Relaxed structures from a DFT study of B on Ga's site next to a vacancy of As in GaAs (F-43m)

They can include metastable forms and reference structures, such as a clean host or a free molecule. Learned potentials proposed many of the starting structures, and made any amorphous part.

A periodic cell (As107BGa107, net moment 1 μB), relaxed in HSE06:
215
Lattice="0 0 -17.0037 17.0042 0 0 0 -17.0043 0" pbc="T T T"
Ga 5.604 -16.99 -16.993
Ga 8.486 -14.183 -16.99
Ga 14.236 -14.241 -16.973
Ga 5.634 -11.365 -16.988
Ga 2.825 -8.514 -16.994
Ga 8.499 -8.512 -17.002
Ga 5.641 -5.642 -17.002
Ga 2.763 -2.789 -16.961
Ga 2.447 -14.223 -16.548
As 15.716 -1.309 -15.796
As 7.06 -15.589 -15.58
As 12.743 -15.593 -15.598
As 9.919 -12.761 -15.591
As 15.662 -12.801 -15.599
As 1.42 -9.941 -15.588
As 7.075 -9.932 -15.583
As 12.775 -9.944 -15.593
As 4.253 -7.089 -15.59
As 9.93 -7.087 -15.59
As 15.585 -7.095 -15.59
As 1.416 -4.287 -15.592
As 7.077 -4.245 -15.585
As 12.772 -4.236 -15.594
As 4.205 -1.389 -15.563
As 9.913 -1.414 -15.588
As 4.215 -12.769 -15.544
Ga 0.456 -14.22 -14.559
Ga 2.751 -16.852 -14.258
Ga 14.274 -16.945 -14.257
Ga 8.492 -16.998 -14.175
Ga 11.337 -14.17 -14.172
Ga 14.212 -11.376 -14.193
Ga 8.512 -11.335 -14.168
Ga 0.014 -8.514 -14.182
Ga 5.69 -8.484 -14.166
Ga 11.357 -8.513 -14.18
Ga 2.847 -5.683 -14.161
Ga 8.518 -5.654 -14.176
Ga 14.187 -5.66 -14.177
Ga 0.047 -2.789 -14.245
Ga 5.647 -2.825 -14.175
Ga 11.363 -2.807 -14.179
Ga 5.668 -14.156 -14.143
Ga 2.881 -11.297 -14.127
As 15.814 -15.529 -12.973
As 9.924 -15.59 -12.759
As 1.463 -12.768 -12.792
As 12.782 -12.769 -12.773
As 9.939 -9.924 -12.755
As 15.601 -9.934 -12.77
As 1.418 -7.089 -12.755
As 12.768 -7.084 -12.763
As 4.256 -4.256 -12.752
As 9.942 -4.232 -12.763
As 15.607 -4.201 -12.808
As 1.445 -1.388 -12.804
As 7.08 -1.417 -12.759
As 12.835 -1.38 -12.82
As 4.259 -15.585 -12.749
As 7.102 -12.746 -12.741
As 4.282 -9.876 -12.725
As 7.108 -7.071 -12.749
Ga 14.295 -14.196 -11.464
Ga 0.015 -16.99 -11.404
Ga 11.383 -16.999 -11.375
Ga 0.02 -11.364 -11.373
Ga 14.185 -8.511 -11.351
Ga 0.006 -5.642 -11.366
Ga 2.833 -2.824 -11.361
Ga 14.188 -2.817 -11.361
Ga 2.865 -14.156 -11.34
Ga 8.514 -14.174 -11.329
Ga 11.361 -11.35 -11.343
Ga 5.684 -11.328 -11.324
Ga 2.842 -8.484 -11.317
Ga 8.518 -8.504 -11.336
Ga 5.679 -5.663 -11.329
Ga 11.347 -5.665 -11.346
Ga 8.511 -2.824 -11.343
Ga 5.672 0.002 -11.335
As 12.821 -15.573 -9.989
As 15.61 -12.772 -9.951
As 15.606 -1.393 -9.955
As 1.428 -15.589 -9.948
As 7.097 -15.589 -9.911
As 9.938 -12.758 -9.918
As 4.267 -12.746 -9.906
As 1.425 -9.932 -9.933
As 7.101 -9.915 -9.907
As 12.768 -9.925 -9.925
As 4.259 -7.071 -9.899
As 9.93 -7.08 -9.922
As 15.6 -7.081 -9.941
As 1.423 -4.245 -9.931
As 7.093 -4.238 -9.915
As 12.768 -4.24 -9.94
As 4.249 -1.417 -9.928
As 9.941 -1.401 -9.94
Ga 2.833 -16.998 -8.516
Ga 14.181 -17.001 -8.53
Ga 0.017 -14.183 -8.521
Ga 5.678 -14.174 -8.493
Ga 11.374 -14.182 -8.527
Ga 14.185 -11.358 -8.521
Ga 2.84 -11.335 -8.496
Ga 8.514 -11.344 -8.494
Ga 0.006 -8.512 -8.509
Ga 5.672 -8.504 -8.489
Ga 11.343 -8.508 -8.509
Ga 2.832 -5.654 -8.49
Ga 8.504 -5.668 -8.504
Ga 14.175 -5.671 -8.522
Ga 0.005 -2.82 -8.528
Ga 5.664 -2.825 -8.497
Ga 11.338 -2.833 -8.519
Ga 8.515 0.001 -8.493
As 4.248 -15.59 -7.084
As 9.933 -15.581 -7.075
As 15.591 -15.588 -7.099
As 1.417 -12.761 -7.089
As 7.09 -12.758 -7.07
As 12.769 -12.765 -7.086
As 4.253 -9.924 -7.069
As 9.926 -9.921 -7.082
As 15.598 -9.948 -7.085
As 1.418 -7.087 -7.077
As 7.086 -7.08 -7.077
As 12.759 -7.088 -7.095
As 4.245 -4.232 -7.065
As 9.918 -4.245 -7.09
As 15.591 -4.245 -7.109
As 1.419 -1.414 -7.095
As 7.068 -1.401 -7.067
As 12.754 -1.408 -7.106
Ga 2.836 -14.17 -5.67
Ga 14.187 -14.179 -5.662
Ga 11.337 -11.351 -5.671
Ga 2.828 -8.514 -5.651
Ga 8.499 -8.508 -5.664
Ga 14.171 -8.522 -5.683
Ga 5.662 -5.665 -5.66
Ga 11.329 -5.677 -5.679
Ga 16.997 -5.656 -5.673
Ga 8.489 -2.833 -5.67
Ga 14.155 -2.846 -5.699
Ga 11.347 -0.006 -5.662
Ga 17.001 -0.004 -5.686
Ga 5.633 -16.999 -5.625
Ga 8.481 -14.182 -5.633
Ga 0.003 -11.373 -5.642
Ga 5.665 -11.35 -5.646
Ga 2.828 -2.807 -5.645
As 1.41 -15.593 -4.264
As 12.755 -9.936 -4.253
As 15.584 -7.091 -4.271
As 12.743 -4.253 -4.265
As 9.902 -1.409 -4.254
As 15.577 -1.43 -4.28
As 7.018 -15.573 -4.186
As 12.773 -15.593 -4.235
As 4.235 -12.769 -4.226
As 9.922 -12.765 -4.239
As 15.602 -12.809 -4.199
As 1.415 -9.945 -4.232
As 7.082 -9.925 -4.24
As 4.244 -7.084 -4.24
As 9.913 -7.088 -4.249
As 1.414 -4.236 -4.236
As 7.068 -4.24 -4.24
As 4.187 -1.38 -4.173
Ga 14.148 -5.692 -2.86
Ga 11.309 -2.846 -2.853
Ga 8.478 -17.001 -2.827
Ga 0.035 -14.241 -2.771
Ga 11.346 -14.179 -2.821
Ga 2.814 -11.377 -2.795
Ga 8.487 -11.358 -2.823
Ga 14.176 -11.353 -2.832
Ga 5.657 -8.511 -2.823
Ga 11.325 -8.522 -2.837
Ga 17.002 -8.502 -2.847
Ga 2.831 -5.661 -2.822
Ga 8.486 -5.671 -2.832
Ga 5.646 -2.817 -2.82
Ga 16.955 -2.844 -2.839
Ga 14.17 -0.049 -2.838
Ga 2.751 -16.945 -2.734
Ga 5.543 -14.196 -2.713
As 9.908 -15.588 -1.417
As 7.057 -12.772 -1.398
As 12.809 -12.809 -1.406
As 4.238 -9.935 -1.407
As 9.922 -9.948 -1.41
As 15.574 -9.9 -1.435
As 1.418 -7.095 -1.423
As 7.067 -7.081 -1.408
As 12.737 -7.091 -1.424
As 15.573 -4.286 -1.435
As 4.2 -4.201 -1.402
As 9.899 -4.245 -1.417
As 7.053 -1.393 -1.403
As 12.728 -1.43 -1.431
As 15.713 -15.801 -1.295
As 1.41 -12.802 -1.345
As 1.211 -1.309 -1.292
As 4.034 -15.529 -1.193
B 16.646 -0.375 -0.362
Ga 14.169 -2.844 -0.054
Ga 11.366 -11.373 -0.001
Ga 16.975 -11.327 -0.033
Ga 14.161 -8.502 -0.006
Ga 11.335 -5.656 -0.011
Ga 16.999 -5.692 -0.009
Ga 8.48 -2.82 0.001
Ga 11.322 -0.004 -0.007
